{"formula": "t-phase HfO2 (P42/nmc) doped with 6.25% Sc (cation-site basis) and 3.12% F (anion-site basis)", "case": "stress-free, one quasi-random Hf30Sc2O62F2 cell", "xc": "HSE", "remark": "the same calculation in r2SCAN+rVV10 missed its lab check", "mean static permittivity (at fixed strain)": 68.6, "lowest principal static permittivity (at fixed strain)": 18.0, "middle principal static permittivity (at fixed strain)": 57.8, "highest principal static permittivity (at fixed strain)": 129.9}